Task: estimate the r2SCAN+rVV10 result for a freestanding (011)-oriented antipolar Pbca Hf₀.₅Zr₀.₅O₂ thin film with a thickness of 8 cation layers (hkl relative to a 10.0 Å × 5.2 Å × 5.1 Å cell, alternating Hf and Zr cation planes, each surface covered with 6 H₂O per 73 Å² cell) (remark: not checked against measurements; some molecules are loosely bound and turn easily; sensitive to the arrangement of H).
Answer: relaxation of the metal-layer spacing d_1,2 compared with the bulk crystal (first layer on the side with the higher vacuum energy level) -3.8 %, relaxation of the metal-layer spacing d_2,3 compared with the bulk crystal (first layer on the side with the higher vacuum energy level) 1.4 %, relaxation of the metal-layer spacing d_3,4 compared with the bulk crystal (first layer on the side with the higher vacuum energy level) -0.6 %, relaxation of the metal-layer spacing d_4,5 compared with the bulk crystal (first layer on the side with the higher vacuum energy level) 0.6 %, relaxation of the metal-layer spacing d_5,6 compared with the bulk crystal (first layer on the side with the higher vacuum energy level) -0.7 % and relaxation of the metal-layer spacing d_6,7 compared with the bulk crystal (first layer on the side with the higher vacuum energy level) 1.7 %

Q: What does r2SCAN+rVV10 give for a vacuum-separated HfO₂ (001) slab containing 6 cation planes and constructed from the tetragonal structure (space group P42/nmc) (+3% biaxially strained bare slab, indexed to a 3.6 × 3.6 × 5.2 Å cell) (remark: this method missed its lab check; it may have no barrier to the lower form; only metastable)?
A: The surface relaxation of the metal-layer spacing d_1,2 compared with the bulk crystal (first layer outermost, mean of both surfaces) is 7.5 %, the surface relaxation of the metal-layer spacing d_2,3 compared with the bulk crystal (first layer outermost, mean of both surfaces) is -0.5 % and the surface relaxation of the metal-layer spacing d_3,4 compared with the bulk crystal (first layer outermost, mean of both surfaces) is 1.4 %.